[HSE06] TlCe(CO3)2 (C2/c): computed least direct gap = 4.45 eV
[r²SCAN+U] Y2MgVO6 (P21/c): net moment = 0.00 μB per atom